Calculations on Ruddlesden-Popper Ca5Hf4O13 (stress-free, space group Cmc21, the ideal Ruddlesden-Popper cell's axes a ≤ b) with r2SCAN+rVV10 (remark: not checked against measurements) yield a mean polar displacement of Hf along a of 0.019 Å, a mean polar displacement of Hf along b of 0.019 Å, a mean polar displacement of Hf along c of 0.000 Å and an ionic polarization from formal charges of 7.6 μC/cm². Calculations on perovskite SrHfO₃ with 1 La_Sr and 1 Na_Sr substitutions in 8 formula units (lowest arrangement found, stress-free, space group Pm, pseudocubic axes a ≤ b ≤ c) with r2SCAN+rVV10 (remark: not checked against measurements; includes local shifts around the defects) yield a mean polar displacement of Hf along a of 0.000 Å, a mean polar displacement of Hf along b of 0.018 Å, a mean polar displacement of Hf along c of 0.008 Å and an ionic polarization from formal charges of 4.5 μC/cm².